- amorphous HfO₂ with 6.7 OH/nm², reaction C4H9S* → C4H8 + S* + H* at a full inhibitor layer of butanethiol (bound by BuSH + OH* → C4H9S* + H2O; 3.3 per nm²), 1.19 nm² surface unit cell: transition-state theory on r²SCAN+rVV10 (remark: this method missed its lab check on layers' densities and losses; one patch of a glass that a learned potential made; with estimated vibrations) log10 of the prefactor of the forward reaction in s⁻¹ (250 °C) 12.7, log10 of the rate constant of the forward reaction in s⁻¹ (250 °C) -6.1
- amorphous SiO₂ with 4.1 OH/nm², reaction C4H10O3P* + H* → C4H10 + HO3P* at a full inhibitor layer of butylphosphonic acid (bound by BuPO3H2 + OH* → PC4H10O3* + H2O; 3.4 per nm²), 1.45 nm² surface unit cell: transition-state theory on r²SCAN+rVV10 (remark: this method missed its lab check on layers' densities and losses; one patch of a glass that a learned potential made; the slab has a lower form; with estimated vibrations) log10 of the prefactor of the forward reaction in s⁻¹ (250 °C) 12.8, log10 of the rate constant of the forward reaction in s⁻¹ (250 °C) -18.8
- pristine TiN(100), reaction C2H3O2* → C2H3O* + O* at a full inhibitor layer of acetic acid (bound by AcOH → C2H3O2* + ½ H2; 5.6 per nm²), 1.78 nm² surface unit cell: transition-state theory on r²SCAN+rVV10 (remark: this method missed its lab check on layers' densities and losses) log10 of the prefactor of the forward reaction in s⁻¹ (250 °C) 13.3, log10 of the rate constant of the forward reaction in s⁻¹ (250 °C) -7.9
- clean (111) surface of copper, reaction C4H9S* → C4H9* + S* at a full inhibitor layer of butanethiol (bound by BuSH → C4H9S* + ½ H2; 6.1 per nm²), 1.48 nm² surface unit cell: transition-state theory on r²SCAN+rVV10 (remark: this method missed its lab check on layers' densities and losses) log10 of the prefactor of the forward reaction in s⁻¹ (250 °C) 13.0, log10 of the rate constant of the forward reaction in s⁻¹ (250 °C) -1.6